Computed values

Task: estimate the r²SCAN+rVV10 with HSE06 band edges result for sodium(110) bonded to lanthanum scandate (100) (orthorhombic perovskite structure).
Answer: electron barrier 1.42 eV

Q: What does r²SCAN+rVV10 with HSE06 band edges give for cubic palladium(111) deposited on monoclinic lutetium pyrosilicate (010), fit 3 (remark: this method failed a lab check: a barrier's change between two metals on one substrate)?
A: The electron barrier is 3.71 eV and the hole barrier is 3.02 eV.

Q: What does r²SCAN+rVV10 with HSE06 band edges give for Fm-3m Pt(111) on P21 AsS2(100) (remark: this method failed a lab check: a barrier's change between two metals on one substrate)?
A: The electron barrier is 1.13 eV and the hole barrier is 0.918 eV.

Task: estimate the r²SCAN+rVV10 with HSE06 band edges result for tetragonal iridium oxide (101) deposited on hexagonal cadmium selenide (10$\bar{1}$0) (remark: this method failed a lab check: a barrier's change between two metals on one substrate).
Answer: electron barrier 0.652 eV and hole barrier 0.805 eV

Q: What does r²SCAN+rVV10 with HSE06 band edges give for monolayer MoSSe (S side down) on Ta(110) (remark: the sheet didn't stay whole; this method failed a lab check: a barrier's change between two contacts, against spectra)?
A: The electron barrier is 0.730 eV and the hole barrier is 1.22 eV.

Task: estimate the r²SCAN+rVV10 with HSE06 band edges result for I4/mcm Ta2B(001) on Cmcm Sr3Sn2O7(100) (remark: this method failed a lab check: a barrier's change between two metals on one substrate).
Answer: electron barrier -0.0855 eV and hole barrier 4.22 eV

Q: What does r²SCAN+rVV10 with HSE06 band edges give for 1L-MoSi$_2$N$_4$ in contact with tantalum(111) (remark: this method failed a lab check: a barrier's change between two contacts, against spectra)?
A: The electron barrier is -0.0487 eV and the hole barrier is 2.43 eV.

Task: estimate the r²SCAN+rVV10 with HSE06 band edges result for hexagonal tungsten carbide (11$\bar{2}$0) deposited on orthorhombic magnesium dititanate (001), fit 2 (remark: this method failed a lab check: a barrier's change between two metals on one substrate).
Answer: electron barrier 0.879 eV and hole barrier 3.57 eV